Calculated properties

Cd2HgZn3S6 (P3m1)
functional: Stillinger-Weber (force field)
mean atomic volume: 22.2 Å3/atom

MnPbPd2 (Fm-3m), (001) plane strained biaxially by +2.4%
functional: AM05
mean atomic volume: 16.6 Å3/atom